Calculated properties

We ran DFT (r2SCAN) on MgNiAl3 (space group P21/m) and found that its atomic volume is 16.2 Å^3/atom.
When MgIrSb (space group F-43m, cubic) is calculated with DFT (r2SCAN), the atomic volume is 20.0 Å^3/atom.